First-principles data

| crystal | system | functional | density of states within about 0.2 eV of the Fermi level [states/eV per atom] |
|---|---|---|---|
| NbO | (110) slab, about 8 Å thick | PBEsol | 0.684 |